{"compound": "freestanding (112)-oriented tetragonal ZrO2 (P42/nmc) thin film with a thickness of 12 cation layers", "system": "indices defined for lattice constants 3.6, 3.6, 5.2 Å, nothing adsorbed", "method": "LDA on r2SCAN+rVV10 geometries", "remark": "not checked against measurements", "surface energy (mean of both faces) [J/m²]": 1.83, "energy relative to the bulk monoclinic (P21/c) phase [meV per cation]": 407.0, "energy of the crystal that it was cut from relative to the bulk monoclinic (P21/c) phase [meV per cation]": 54.7, "magnitude of the difference between its faces' vacuum levels [eV]": 0.00}
{"compound": "freestanding (101)-oriented tetragonal HfO2 (P42/nmc) thin film with a thickness of 5 cation layers", "system": "top and bottom surfaces each with 3 HCl added per 45 Å², Miller indices of the 3.6 × 3.6 × 5.2 Å cell", "method": "LDA on r2SCAN+rVV10 geometries", "remark": "not checked against measurements; it may have no barrier to the lower form; only metastable", "surface energy (mean of both faces, relative to the crystal and free HCl at 0 K) [J/m²]": -0.15, "energy relative to the bulk monoclinic (P21/c) phase and free HCl at 0 K [meV per cation]": 72.2, "energy change from the bare film (per HCl taken up, negative if favorable) [eV]": -1.515}
{"compound": "isolated slab with 6 metal-atom layers built from bulk P21/c Hf0.5Zr0.5O2 in the (100) orientation", "system": "hafnium and zirconium occupying alternate planes, 2 HF added to each face of the 27 Å² cell", "method": "r2SCAN on r2SCAN+rVV10 geometries", "remark": "not checked against measurements", "surface energy (mean of both faces, relative to the crystal and free HF at 0 K) [J/m²]": -0.83, "energy relative to the bulk monoclinic (P21/c) phase and free HF at 0 K [meV per cation]": -238.2, "energy change from the bare film (per HF taken up, negative if favorable) [eV]": -2.287}